DFT results

According to HSE06//r²SCAN+rVV10, the removal of one surface atom as SiI2(g) on Si(110), with one H on each top Si atom, after replacing 2.4 H per nm² by I (1.25 nm² cell) (remark: not checked against measurements; an upper bound) has an energy cost of removal at the easiest site found, with any ligands abstracted from the surface of 5.18 eV.
According to RPBE//r²SCAN+rVV10, the removal of one surface atom as NH3(g) on GaN(10-10) with NH₂ singly capping each uppermost Ga and H singly capping each uppermost N, at an adsorbed HF loading of 8.1 per nm² (0.99 nm² cell) (remark: not checked against measurements; an upper bound) has an energy cost of removal at the easiest site found, with any ligands abstracted from the surface of 0.24 eV.